{"compound": "BeH₄N₂", "space_group": "I4̄2d, No. 122", "method": "BSE on r²SCAN", "Be K-edge linear dichroism [Mb]": 4.9, "Bethe-Salpeter exciton binding energy E_b of the first Be 1s absorption peak [eV]": -3.6}